Calculated properties

compound & system & method & remark & onset of the O K-edge absorption (where the cross-section reaches 0.25 Mb) [eV] & centroid of the O K-edge absorption (over 528 to 548 eV) [eV] & peak energy of the O K-edge absorption (1st of 4 peaks) [eV] & peak energy of the O K-edge absorption (2nd of 4 peaks) [eV] & peak energy of the O K-edge absorption (3rd of 4 peaks) [eV] & peak energy of the O K-edge absorption (4th of 4 peaks) [eV] \\
\hline
amorphous InGaZnO$_4$ & O atom (neighbours Zn at 1.94 Å (which has 4 O), In at 2.07 Å (6 O), In at 2.18 Å (6 O), In at 2.34 Å (6 O); 3.59 Å from the defect) at an O vacancy (charge +2; the missing O was bonded to 2 Ga and 1 Zn; nearest metals Zn at 1.9 Å, Ga at 2.1 Å, Ga at 2.7 Å, In at 3.6 Å and Ga at 3.8 Å), 1 eV broadening, energies calibrated against the measured ZnO peak & r2SCAN with a full core hole & such values missed their lab check; a learned potential made the glass; includes a lasting rearrangement of the glass & 531.67 & 538.60 & 533.5 & 537.5 & 540.3 & 546.6 \\